Calculated properties

| crystal | case | functional | remark | result |
|---|---|---|---|---|
| atomic O adsorbed on Al-terminated D023-ZrAl3(110) | - | r2SCAN+rVV10//rev-vdW-DF2 | the same calculation in rev-vdW-DF2 missed its lab check | ΔEf [H₂O(g)/H₂(g) reference] -1.91 eV |
| C on Si's site near the interface of SiO2 on 4H-SiC(11-20) | 3.8 Å into the 4H-SiC from interface 1, at a site bonded to 4 C, Fermi level at the VBM of 4H-SiC, against graphite and Si | HSE06 | one site in one model; not checked against measurements | E_f (q = 0) 3.87 eV |
| Hf(NH2)CpCl adsorbed on Hf/N-terminated HfN(100) | - | optB88-vdW//rev-vdW-DF2 | the same calculation in rev-vdW-DF2 missed its lab check | formation energy referenced to solid Hf and gas-phase CH₄, HCl, NH₃ and H₂ -0.09 eV |
| Pt(111) with adsorbed CHC(O)O | - | r2SCAN+rVV10//rev-vdW-DF2 | the same calculation in rev-vdW-DF2 missed its lab check | formation energy (gas-phase references: CH₄, H₂O, H₂) 3.67 eV |